Q: What does the study of doping limits (r2SCAN+rVV10, against HSE06's band edges) give for β-HgCu₂I₄ [I4̄2m]?
A: The n-type doping limit below the conduction-band bottom is 0.97 eV.

Task: estimate the the study of doping limits (r2SCAN+rVV10, against HSE06's band edges) result for Ba₁₁Te₃S₆F₄ [R3̄m].
Answer: n-type doping limit below the conduction-band bottom -1.18 eV

Q: What does the study of doping limits (r2SCAN, against HSE06's band edges) give for Zn2SiO4 [I-42d]?
A: The n-type doping limit below the conduction-band bottom is -0.51 eV and the p-type doping limit above the valence-band top is 1.05 eV.

Q: What does the study of doping limits (r2SCAN, against HSE06's band edges) give for SnZnF₄ [P1̄]?
A: The n-type doping limit below the conduction-band bottom is 1.62 eV and the p-type doping limit above the valence-band top is 1.75 eV.